Computed values

When solute Ir atoms in NiSi [Pnma] (chemical potentials bounded by the elemental phases or spontaneous vacancy formation, competing compounds not considered) is calculated with r2SCAN meta-GGA (remark: this method missed its lab check; this route is in doubt), the equilibrium activation energy Q for diffusion via Si vacancies in the Ni-rich limit, measured from its lowest-energy site is 3.02 eV and the Q (V_Si mechanism, equilibrium, Si-rich, from the most stable site) is 5.86 eV.